crystal & symmetry & functional & remark & electron band mass [mₑ] \\
\hline
In$_{2}$PbCl$_{2}$Br$_{2}$ & C2/m & LDA & - & 0.66 \\
Mg$_{4}$Se$_{2}$I$_{3}$Br & Cm & optB86b-vdW & doubtful & 0.39 \\